Crystal	Symmetry	Case	Method	Remark	Result
(2×1)-reconstructed Si0.5Ge0.5(100) surface with each dimer atom terminated by one fluorine atom	-	etch step (*GeF)(*Si)2SiF + HF(g) → (*Si)2SiF2 + *GeHF (HF breaking the Si-Ge dimer bond), at the Si that starts bonded to F at 1.60, Si at 2.35, Si at 2.36 and Ge at 2.47 Å, whose 2.47 Å bond breaks, 1.22 nm² cell	transition-state theory on r2SCAN+rVV10	this method missed its lab check on barriers; one random arrangement of the alloy	log10 of the forward rate constant (s⁻¹) at 25 °C, starting from the adsorbed reactant -9.9; log10 of the forward rate constant (s⁻¹) at 250 °C, starting from the adsorbed reactant -0.2; log10 of the forward rate constant (s⁻¹) at 600 °C, starting from the adsorbed reactant 5.0
HfSiO4	I41/amd	interstitial As, with the pure elements as reservoirs	DFT-HSE06	a lower state may be missing; an unsure finite-size correction; not checked against measurements	formation energy at the VBM for charge state +5 -6.37 eV